First-principles data

Compound; System; Method; Bader effective charge of copper in the ground state [e]; Bader charge of Cu with the core hole (hole charge included) [e]
pristine Cu(111); "surface Cu atom (bonded to 9 Cu, and to C of the adsorbate; 0.1 Å above the adsorbate-free surface's top heavy atom; one of 2 alike) beside intact adsorbed C2H2, at a coverage of 1.14/nm²"; r²SCAN on r²SCAN+rVV10 geometries; 0.13; 0.62